DFT results

loss of one H atom from adsorbed AlHI2 to the surface, forming AlI2* and H*, on Al-terminated Al3Ti(110); rev-vdW-DF2 (remark: this method missed its lab check); Ea from the adsorbed reactant 0.40 eV; saddle-point energy with respect to the gaseous reactant -1.93 eV
the reaction CH3C(CH3)O* + O* → CH3C(CH2)O* + OH* on Cu(111); harmonic transition-state theory on r2SCAN+rVV10//rev-vdW-DF2 (remark: the same calculation in rev-vdW-DF2 missed its lab check on barriers; a lower minimum lies just before the saddle); 200 °C forward rate constant per site at unit coverages, log10(k/s⁻¹) 12.5; 300 °C forward rate constant per site at unit coverages, log10(k/s⁻¹) 12.3; 400 °C forward rate constant per site at unit coverages, log10(k/s⁻¹) 12.2